{"formula": "Sn2TiS6", "sg": "P-31m", "xc": "optPBE-vdW", "mean atomic volume [Å3/atom]": 23.2}
{"formula": "rhombohedral MoNi4", "sg": "R-3m", "xc": "EAM (force field)", "remark": "without LO-TO splitting", "maximum zone-center phonon frequency (no LO-TO splitting) [cm-1]": 289}